Calculated properties

[r²SCAN] W in Im-3m, in shear on (110) along [1-11], other stresses relaxed: relative volume change at 21% shear strain = 1.7 %
[r²SCAN] amorphous In-Ga-Zn-O (In:Ga:Zn = 1:3:6), O atom (bonded to 1 Ga and 3 Zn at 1.84 to 2.08 Å), defect-free, melt-quenched sample 1 (remark: such values missed their lab check; a learned potential made the glass): electric quadrupole coupling constant C_Q of the O-17 nucleus = -1.34 MHz, ηQ = 0.39
[r2SCAN ΔSCF on HSE06 geometries] Si(001)–SiO2 interface model 3, Si atom (bonded to 3 Si at 2.35 to 2.39 Å; 3.7 Å from the defect's centre; 8.9 Å into the Si from the interface) at a Si vacancy (charge -2; 8.8 Å into the Si from the interface) in a stack (remark: atoms' shifts narrowly missed their lab check; one small model of the interface; the carrier is trapped on other atoms nearby; the frozen core made Si's shifts 12% too large in test molecules; not converged with the cell's size): Si 2p core-level shift (CLS) referenced to the same atom in the defect-free cell = -1.35 eV
[HISS] V_O + 2 H near the a-Al2O3/a-InGa3Zn2O8 interface, 1.1 Å into the a-InGa3Zn2O8 from interface 1 (remark: one site in one model; a lower structure may be missing; the passivant doesn't stay bonded at the defect; includes a wider rearrangement of the stack; not checked against measurements): total energy gain from adding 2 free H atoms, with the Fermi level at the top of the valence band of amorphous InGa3Zn2O8 = 11.10 eV, binding energy of 2 H relative to free atoms (positive = bound), with the Fermi level at midgap of amorphous InGa3Zn2O8 = 7.29 eV
[r2SCAN-D4/SMD//B3LYP-D4] aqueous Si–N hydrolysis assisted by H3PO4 at the Si(NH2)-NH corner site of a Si4(NH)6 cage cluster model of silicon nitride with the remaining corners capped by H, 3 added explicit waters, c(etchant) = 1 mol/L, along the associative path (remark: this method missed its lab check): G_rel of the reactant complex (RC) at 25 °C, with the infinitely separated reactants set to zero = -9.5 kJ/mol, Gibbs free energy of the first transition state (Si-O bond formation) relative to the separated reactants at 25 °C = 6.5 kJ/mol, free energy ΔG of the reaction intermediate referenced to infinitely separated reactants (adduct, 25 °C) = -10.9 kJ/mol, relative Gibbs energy of TS2 (Si-N cleavage and H transfer, 25 °C, separated reactants = 0) = -10.5 kJ/mol, G_rel of the product complex (25 °C, reference: infinitely separated reactants) = -115.6 kJ/mol
[r2SCAN with HSE06 band edges] AlN (aluminium nitride), Li interstitial, under the most favourable growth conditions for the dopant, Δμ_Li = 0 eV relative to the elemental phase (remark: a lower state may be missing; not checked against measurements): E_f(q = +1, EF = E_VBM) = -1.47 eV, E_f(q = -1, EF = E_VBM) = 10.36 eV, energy of defect formation with the Fermi level at the gap centre = 1.33 eV
[ωB97X-D3(BJ)] gas-phase reaction Si(OCH3)3(CH2CH2CH3) + Si(O)(OSiH3)2 → Si(OCH3)(OSiH3)2(OSi(OCH3)2(CH2CH2CH3)), second reactant: a molecular model of a silanone, which is an Si=O; surface modeled: silica: distance between the Si and O atoms of the reacting bond in the first reactant = 1.64 Å, MBO of the reacting Si–O bond in reactant 1 = 1.21, Hirshfeld charge of Si in the first reactant = 0.51 e
[HSE06 (partly with r2SCAN force constants) + T-matrix and Boltzmann transport] ZnO (zinc monoxide), As-on-O substitution, 1E20 defects/cc, defect charge -1, free-carrier scattering off (remark: the same calculation in r2SCAN missed its lab check on dopants that give free carriers; the defect's scattering is probably a little low): avg. phonon-defect relaxation rate 1/τ_def (f = 1.5 THz) = 15 ns⁻¹, avg. phonon-defect relaxation rate 1/τ_def (f = 2 THz) = 140 ns⁻¹, avg. phonon-defect relaxation rate 1/τ_def (f = 3 THz) = 58 ns⁻¹, avg. phonon-defect relaxation rate 1/τ_def (f = 4 THz) = 69 ns⁻¹
[HSE] interstitial carbon in an m-HfO2(010) stack contacted on both sides by TiN(001) electrodes, 2.1 Å from the outermost atomic plane of the electrode at interface 1, 9.4×10¹³ cm⁻² (remark: one site in one model; the defect moves or rebonds away from this site; includes another atom's leaving its site; includes a wider rearrangement of the stack; not checked against measurements): formation energy at the electrode's Fermi level (against graphite) = -0.76 eV
[transition-state theory on HSE06-D3(BJ)//r2SCAN+rVV10] otherwise hydrogen-covered silicon (001)-(2×1) surface with SB steps in the nonrebonded configuration, reaction SiH3Cl(g) → SiH2Cl* + H* (dissociative adsorption) at two neighbouring atoms of a step's edge (bare Si and bare Si), slab model with a 4.73 nm² lateral cell (remark: r2SCAN+rVV10 missed its lab check on barriers; a spin crossing wasn't calculated; its electronic state is in doubt): log10 k (s⁻¹) for barrier crossing from the adsorbed state, 800 °C = 11.7, log10 k (s⁻¹) for barrier crossing from the adsorbed state, 1000 °C = 11.8
[scalar-relativistic r2SCAN] single gas-phase pair of neutral K and Cu atoms, head-on impact, CM-frame energies, lowest electronic state obtained (remark: not checked against measurements): distance of closest approach r0 at E = 1 eV = 1.820 Å, distance of closest approach r0 at E = 3 eV = 1.662 Å, distance of closest approach r0 at E = 10 eV = 1.426 Å, distance of closest approach r0 at E = 30 eV = 1.192 Å, distance of closest approach r0 at E = 100 eV = 0.924 Å, distance of closest approach r0 at E = 300 eV = 0.704 Å
[harmonic transition-state theory on optB88-vdW//rev-vdW-DF2] dissociation step *COH → *OH + *C on the Si-terminated (10-12) facet of NbSi2 (remark: the same calculation in rev-vdW-DF2 missed its lab check on barriers): log10 of the forward rate constant in s⁻¹ at 200 °C = 6.8, log10 of the forward rate constant in s⁻¹ at 300 °C = 7.8, log10 of the forward rate constant in s⁻¹ at 400 °C = 8.6, log10 of the site-normalized backward rate constant in s⁻¹ at unit coverages, 300 °C = -4.0
[r2SCAN+rVV10+SOC] Se on Ga's site in free-standing monolayer GaSe (remark: such values missed their lab check): E(2-/-) - E_VBM = 2.54 eV, E_CBM - E(2-/-) = 0.03 eV, absolute (-1/-2) transition level (vacuum level = 0) = -3.52 eV
[r2SCAN+rVV10//rev-vdW-DF2] cyclo[CH(SiI2)CHCHCHCH]* → Cp* + SiI2* on Ni-terminated δ-Ni2Si(100) (* = adsorbed, axes b < a < c) (remark: the same calculation in rev-vdW-DF2 missed its lab check): activation barrier relative to the adsorbed reactant = 1.68 eV
[r2SCAN+rVV10] tetragonal (P42/nmc) Hf0.5Zr0.5O2 with Si on 3.12% of the cation sites, stress-free, one quasi-random Zr16Hf15SiO64 cell: effective coordination of Si atoms = 4.0, mean bond length at Si sites = 1.676 Å, effective coordination of Hf atoms = 6.5, mean bond length at Hf sites = 2.131 Å, effective coordination of Zr atoms = 6.6, mean bond length at Zr sites = 2.149 Å
[HISS] monoclinic InGaZnO4 (indium gallium zinc oxide) in P2/m, Se-on-O substitution, no cation disorder, O site with first shell of 2 Ga + 2 Zn at mean distance 2.03 Å, net spin moment 0 μB in charge state +2 and 1 μB in charge state +1 (remark: one charge is never the lowest (negative U); this method missed its lab check): E(+/2+) - E_VBM = 1.93 eV, E_CBM - E(+/2+) = 2.11 eV